Calculated properties

DFT (PBEsol) gives Hf₂TiC₃ (#139) a mean density of states in a window of roughly ±0.2 eV centred on EF of 0.139 states/eV per atom.
DFT-LDA predicts that the (001) facet of α-Ti₃O₅ (9.7 Å thick layer) has a WF of 3.50 eV.
PBE+D3(BJ) predicts that SnPt₃S₈ (#164) (remark: doubtful: the gap is so narrow that the bands may be inverted) has an electron effective mass m* of 0.55 m_0.
DFT (PBEsol) predicts that the (001) facet of BaFe₂Se₃ (#62) (8.9 Å thick layer) (remark: not the ground state; doubtful) has a mean density of states in a window of roughly ±0.2 eV centred on EF of 0.515 states/eV per atom and a degree of spin polarisation around EF of -60.95 %.
HSE06@PBE gives a nanosheet of WMoS₂Se₂ (#6) (layer count 1) (remark: doubtful) an IP of 6.05 eV.
r2SCAN meta-GGA predicts that CaC₂-II (#15) has a formation enthalpy of -0.22 eV atom⁻¹. Measurements on CaC2 (tetragonal, I4/mmm) find a formation enthalpy of -14.1 kcal/mol, or -0.204 eV/atom.
PBE+D3(BJ) gives a neutral missing In atom (V_In) in ordered InP₀.₅As₀.₅ (#115) (supercell of 32 atoms) (remark: doubtful: the moment doesn't fit the electron count, so bands are partly filled on this k-mesh) a M_tot per cell of 1.888 Bohr magnetons and a largest atomic spin magnetic moment of 0.134 Bohr magnetons.
PBE+D3(BJ) gives W₂SnMoS₈ (#25) a density ρ of 6.231 g/cc, a mean NN distance of 2.428 Å, a mean nearest-neighbour (NN) distance of molybdenum for a coordination number of 6 of 2.405 Å and a mean nearest-neighbour (NN) distance of tin for a coordination number of 6 of 2.551 Å.